Ta2MnRu [P4/mmm], (110) surface, 4.3 Å film by DFT-PBEsol => surface energy 2.66 J/m²